First-principles data

low quartz (SiO<sub>2</sub>), defect pair of a substitutional C impurity at the Si site and a substitutional C impurity at the Si site (C<sub>Si</sub>–C<sub>Si</sub>), charge +1, spin 1/2, about C1 symmetry, nucleus: O with 2 Si at 1.61 Å, 2.61 Å from the atom with the most spin
functional: HSE
local p-channel spin population (PAW-sphere projection): 0.031 electrons